According to HISS, the (010) surface of In4AlP2As3 (Cm) (4.2 Å film) has a calculated lowest direct band-gap energy E_dir of 2.600 eV.
According to HISS, the (010) surface of CdHg2Zn2Se5 (Imm2) (8.3 Å film) has a calculated lowest direct band-gap energy E_dir of 1.973 eV.
At the hybrid DFT (HSE06) level, the (001) surface of KBr3 (P-1) (7.0 Å film) shows a calculated lowest direct band-gap energy E_dir of 3.280 eV.
At the hybrid DFT (HSE06) level, an isolated sheet of rhombohedral InSbGeTe₄ (R3m) (2-layer slab) shows a calculated lowest direct band-gap energy E_dir of 0.711 eV.